[r²SCAN] Pt₅TiAs in P4/mmm, No. 123: net magnetic moment = 0.00 μB per atom
[r²SCAN] Ga₃Ni₁₂Fe in P4/mmm, No. 123: net magnetic moment = 0.51 μB per atom